{"compound": "Re(0001) with 1.0×10¹⁴ Br/cm² on its terrace", "system": "etch step *ReBr + *Br → ReBr2(g) (the Re is an adatom, and takes Br from the terrace), A = 1.05 nm² per surface cell", "method": "r²SCAN+rVV10", "Re-Br distance at the transition state (a bond that the reaction forms) [Å]": 3.13, "Re-Br distance at the transition state (a bond that the reaction breaks, shortest of 3) [Å]": 2.62, "Re-Br distance at the transition state (a bond that the reaction breaks, longest of 3) [Å]": 4.19, "lower bound on the transition state's imaginary frequency [cm-1]": 73}